First-principles data

1. Y5Ru2O12 (space group C2/m): PBEsol formation energy per atom -2.80 eV per atom
2. SnBiSbTe4 (space group P2/m): rev-vdW-DF2 (remark: doubtful: it includes the strain energy of another functional's geometry) formation energy per atom -0.21 eV per atom
3. CrPd5Au6 (space group Immm): optPBE-vdW (remark: not the ground state; doubtful: it includes the strain energy of another functional's geometry) formation energy per atom -0.06 eV per atom
4. Ta4Cr3WN4 (space group I4mm): r2SCAN formation energy per atom -0.81 eV per atom
5. Bi5SbS4Te5 (space group Cm): rVV10 formation energy per atom -0.28 eV per atom
6. TiV3O8 (space group C222): PBEsol formation energy per atom -2.59 eV per atom
7. L12 TiAl3 (space group Pm-3m): r²SCAN-L formation energy per atom -0.41 eV per atom; vs measured: TiAl3 (I4/mmm): formation enthalpy -142.26 kJ/mol (298 K)
8. LaPd3Ge (space group Imma): r2SCAN formation energy per atom -0.77 eV per atom
9. ZrS2 (space group Fd-3m): HSE06 formation energy per atom -1.74 eV per atom; vs measured: ZrS2 (α, P-3m1): formation enthalpy -577.39 kJ/mol (298 K)
10. BaIn2Te4 (space group P4/nbm): MS-PBEl (remark: doubtful: it includes the strain energy of another functional's geometry) formation energy per atom -0.84 eV per atom
11. Zn2GeSiAs4 (space group P1): PBEsol formation energy per atom -0.10 eV per atom
12. RhIn2 (space group I4/mcm): MACE-MPA-0 (machine-learned potential) formation energy per atom -0.36 eV per atom
13. ScAsS4 (space group P-1): r²SCAN+D3(BJ) formation energy per atom -0.97 eV per atom
14. Hf2InC (space group R3m): vdW-DF (remark: doubtful: it includes the strain energy of another functional's geometry) formation energy per atom -0.69 eV per atom
15. Pt5Ag6 (space group C2/m): MS1 (remark: doubtful: it includes the strain energy of another functional's geometry) formation energy per atom 0.03 eV per atom
16. BaIr2BAs (space group I4mm): MS-PBEl (remark: doubtful: it includes the strain energy of another functional's geometry) formation energy per atom -0.55 eV per atom
17. ordered Rb2Al2.5In0.5 (space group Imm2): r2SCAN formation energy per atom -0.04 eV per atom
18. ordered ScTe0.5Se0.5 (space group P-6m2): PET-OMat-S (machine-learned potential) formation energy per atom -1.37 eV per atom
19. Cs4RuO4 (space group I4/m): r²SCAN+D3(BJ) (remark: not the ground state; doubtful: it includes the strain energy of another functional's geometry) formation energy per atom -1.39 eV per atom
20. AuCu2Sn3 (space group R-3): PBEsol formation energy per atom -0.12 eV per atom
21. CuV2F12 (space group P-1): r²SCAN+D3(BJ)-ATM (remark: doubtful: it includes the strain energy of another functional's geometry) formation energy per atom -2.72 eV per atom
22. Y5AuTe4 (space group I4/m): r2SCAN formation energy per atom -1.47 eV per atom
23. Sr3SiS (space group Imma): LDA (remark: doubtful: it includes the strain energy of another functional's geometry) formation energy per atom -1.04 eV per atom
24. CuAgRhI6 (space group R3): r²SCAN+SOC (remark: doubtful: it includes the strain energy of another functional's geometry) formation energy per atom -0.39 eV per atom
25. Rh4NiSi2 (space group R-3m): PBEsol formation energy per atom -0.61 eV per atom
26. Sc4PdNi2Zn (space group R-3m): vdW-DF2 (remark: doubtful: it includes the strain energy of another functional's geometry) formation energy per atom -0.58 eV per atom
27. TaRuSi (space group Pnma): r²SCAN+SOC (remark: doubtful: it includes the strain energy of another functional's geometry) formation energy per atom -0.71 eV per atom
28. Zr2TaSiC4 (space group P3m1): HSE06 (remark: doubtful: it includes the strain energy of another functional's geometry) formation energy per atom -0.09 eV per atom
29. Hf3Si2 (space group P4/mbm): PBEsol formation energy per atom -0.87 eV per atom
30. Ni3Co (space group P63/mmc): LDA (remark: doubtful: it includes the strain energy of another functional's geometry) formation energy per atom 0.04 eV per atom
31. SrPt2InSb (space group P21/m): r²SCAN+SOC formation energy per atom -0.84 eV per atom
32. RhSb (space group Pnma): HSE06 (remark: doubtful: it includes the strain energy of another functional's geometry) formation energy per atom -0.72 eV per atom